Calculated properties

Formula, Space group, System, Theory, Remark, Enthalpy of formation [eV/atom]
Ga4Se3S, Cm, Cm order with 50% unlike pairs, LDA, doubtful: it includes the strain energy of another functional's geometry, -0.61
Zr3Ir4Ge4, Immm, -, SOGGA, doubtful: it includes the strain energy of another functional's geometry, -0.79
CsSbTe2, R3m, -, vdW-DF2, -, -0.64
MgFe2Pd9, I4/mmm, I4/mmm order with 56% unlike pairs, r2SCAN, -, -0.26
AuCu2AsSe4, P-42m, -, PBEsol, -, 0.03
C6H6ClNO, P21, -, r2SCAN+D3(BJ), -, -0.22
CaLaAuGa, P-43m, -, PBEsol, -, -0.60
CaInBr3, Pnma, -, MACE-MPA-0 (machine-learned potential), -, -1.66
Mg2Be2Zn3S7, Cm, -, r2SCAN, -, -1.21
InAlBSb3, Cc, -, LDA, -, 0.14
SrNbPO2, P4/mmm, -, MS-PBEl, -, -1.88
Hf3ZrRu4, Fmmm, -, r2SCAN, -, -0.83
Sn3GeSi10, R3m, -, r2SCAN, -, 0.12
C6H6IN, P21/m, -, LDA, doubtful: it includes the strain energy of another functional's geometry, -0.06
Hf2VS4Te2, P3m1, -, rev-vdW-DF2, -, -1.20
YSc2ZnN, P4/mmm, -, r2SCAN, -, -1.04
CaInNO, Pca21, -, PBEsol, -, -1.38
Ti2Si2MoC5, P3m1, -, PET-OMat-S (machine-learned potential), -, 0.04
InBP2, P-4m2, -, PBEsol, -, 0.05
Li2UTe3, C2/m, -, HSE06, doubtful: it includes the strain energy of another functional's geometry, -1.19
Ga3Al5N8, Pm, Pm order with 50% unlike pairs, PBEsol, -, -1.18
NbSn2, P6422, -, PET-MAD-S 1.6 (machine-learned potential), -, -0.09
TaNbCo2Si4, P-4m2, -, PBEsol, -, -0.37
CuAgGa2S3Te, Cm, -, HSE06, -, -0.55
ScMnPd2, P4/mmm, -, MACE-MPA-0 (machine-learned potential), -, -0.61
Hg2Cd3S3Se2, R3m, -, SOGGA, doubtful: it includes the strain energy of another functional's geometry, -0.38
Ir3Ru4, Imm2, -, HSE06, doubtful: it includes the strain energy of another functional's geometry, 0.02
InGa2AlSb4, Aem2, -, optPBE-vdW, -, -0.15
NiCu2, Cmmm, -, SCAN+rVV10, doubtful: it includes the strain energy of another functional's geometry, 0.05
RuNiAl, Cmcm, -, r2SCAN+rVV10, doubtful: it includes the strain energy of another functional's geometry, -0.25
PtNi3S6, R-3, "R-3-type order, 50% pairs of dissimilar atoms", HSE06, doubtful: it includes the strain energy of another functional's geometry, -0.27
In2Al4As3P3, P3m1, -, HSE06, -, -0.54